Calculated properties

When Mo$_3$Co$_3$Cu (R3m, #160) (external pressure of 16 GPa) is calculated with PBEsol+DMFT, the largest lasting moment of a d shell in the paramagnet is 0.359 μB, the largest instantaneous moment of a d shell is 1.742 μB and the mass enhancement of the quasiparticles is 1.472.